First-principles data

β-SiC, N at an interstitial site (N_i), net spin moment: 1 μB for charge 0, 0 μB for charge -1 by DFT-HSE06 (remark: a lower electronic state was found; such energies were too low in their lab check) => vertical photoionization energy (electron release from charge -1) 0.85 eV, vertical emission energy if radiative (hole capture at charge -1) 1.38 eV
bixbyite In2O3, Co replacing In (CoIn), In site with 6 O ligands, mean bond length 2.18 Å, net spin moment 3 μB when the charge is +1 and 4 μB when it is 0, metastable geometry at charge +1 by DFT-r2SCAN (remark: a lower electronic state was found; the spin is unsure; the host also self-traps holes; such energies were too low in their lab check) => vertical photoionization energy (hole release from charge +1) 1.56 eV
HfZrO4 (space group Pc), Y on Zr's site, net spin 1 μB at charge 0 and 0 μB at charge -1 by DD-r²SCAN (remark: the same atoms are lower as another defect; the host also self-traps holes; such values missed their lab check) => vertical photoionization energy (hole release from charge 0) 2.32 eV
rutile TiO2 (space group No. 136), Ti vacancy (VTi), net spin moment: 1 μB for charge -3, 0 μB for charge -4 by DD-r²SCAN (remark: one charge is never the lowest (negative U); depends on the cell's size; the host also self-traps holes; such values missed their lab check) => vertical photoionization energy (hole release from charge -3) 1.95 eV
diamond cubic Si (space group No. 227), N–O defect pair (N_i–O_i), net spin moment: 0 μB for charge +1, 1 μB for charge 0 by DFT-r2SCAN (remark: one charge is never the lowest (negative U); such energies were too low in their lab check) => vertical photoionization energy (electron release from charge 0) 0.71 eV, vertical emission energy if radiative (hole capture at charge 0) 0.06 eV
wurtzite GaN, In–N defect pair (In_Ga–N_i), net spin moment: 1 μB for charge 0, 0 μB for charge -1 by DD-r²SCAN (remark: the pair isn't bound at some charges; such values missed their lab check) => vertical photoionization energy (electron release from charge -1) 1.71 eV, vertical emission energy if radiative (hole capture at charge -1) 1.98 eV
monoclinic HfO2 (space group No. 14), Mg–vacancy defect pair (MgHf–VO), O site surrounded by 3 Hf atoms averaging 2.08 Å away, m_tot(q = +1) = 1 μB, m_tot(q = 0) = 0 μB by DFT-r2SCAN (remark: one charge is never the lowest (negative U); the host also self-traps holes; such energies were too low in their lab check) => vertical photoionization energy (hole release from charge +1) 1.32 eV
monoclinic ZrO2, N at an interstitial site (N_i), total magnetization (μB): 0 for q = +1, 1 for q = 0, metastable minimum for q = +1 by DFT-HSE06 (remark: a lower electronic state was found; one charge is never the lowest (negative U); such energies were too low in their lab check) => vertical photoionization energy (electron release from charge 0) 4.88 eV
beta-Ga2O3 (space group No. 12), Pb replacing Ga (PbGa), Ga site surrounded by 6 O atoms averaging 2.00 Å away, m_tot(q = +1) = 0 μB, m_tot(q = 0) = 1 μB by DFT-HSE06 (remark: one charge is never the lowest (negative U); such energies were too low in their lab check) => vertical photoionization energy (electron release from charge 0) 2.03 eV
bixbyite Y2O3, Fe replacing Y (FeY), Y site with 6 O ligands, mean bond length 2.28 Å, net spin moment 4 μB when the charge is -1 and 3 μB when it is -2, metastable geometry at charge -1 by DD-r²SCAN (remark: a lower electronic state was found; such values missed their lab check) => vertical photoionization energy (electron release from charge -2) 2.18 eV
beta-Si3N4 (space group P63/m), Al on Si's site next to C on Si's site, net spin 0 μB at charge -1 and 1 μB at charge -2 by DFT-r2SCAN (remark: the pair isn't bound at some charges; such energies were too low in their lab check) => vertical photoionization energy (electron release from charge -2) 2.30 eV, vertical emission energy if radiative (hole capture at charge -2) 2.69 eV
zinc blende BN, Ti replacing B (TiB), net spin moment: 1 μB for charge 0, 2 μB for charge -1 by DFT-r2SCAN (remark: such energies were too low in their lab check) => vertical photoionization energy (electron release from charge -1) 0.60 eV, vertical emission energy if radiative (hole capture at charge -1) 4.40 eV
B1 MgO, Hg replacing Mg (HgMg), net spin moment: 1 μB for charge -1, 0 μB for charge -2 by DFT-r2SCAN (remark: such energies were too low in their lab check) => vertical photoionization energy (electron release from charge -2) 1.73 eV, vertical emission energy if radiative (hole capture at charge -2) 3.96 eV
α-quartz SiO2 (space group No. 154), Sn–vacancy defect pair (SnSi–VSi), net spin moment: 0 μB for charge -2, 1 μB for charge -3 by DFT-HSE06 (remark: the same atoms are lower as another defect; a lower electronic state was found; it has rearranged away from the named sites; one charge is never the lowest (negative U); an unsure charge correction; such energies were too low in their lab check) => vertical photoionization energy (electron release from charge -3) 6.02 eV, vertical emission energy if radiative (hole capture at charge -3) 1.80 eV
hexagonal La2O3, Fe replacing La (FeLa), total magnetization (μB): 6 for q = +3, 7 for q = +2, metastable minimum for q = +3 by DFT-HSE06 (remark: the same atoms are lower as another defect; may be a broken-symmetry spin state; the host also self-traps holes; such energies were too low in their lab check) => vertical photoionization energy (hole release from charge +3) 1.54 eV
cubic diamond (C), substitutional Ti (TiC), net spin moment: 0 μB for charge 0, 1 μB for charge -1 by DFT-r2SCAN (remark: such energies were too low in their lab check) => vertical photoionization energy (electron release from charge -1) 0.77 eV, vertical emission energy if radiative (hole capture at charge -1) 3.59 eV